DFT results

hexagonal Ni3Th7 (P6_3mc) / r²SCAN / nickel electric field gradient (Vzz) 4.22 ×10²¹ V/m² / quadrupole asymmetry parameter for nickel 0.30 / magnitude of the Ni quadrupole coupling constant 16.5 MHz / highest ν_NQR(Ni) 8.38 MHz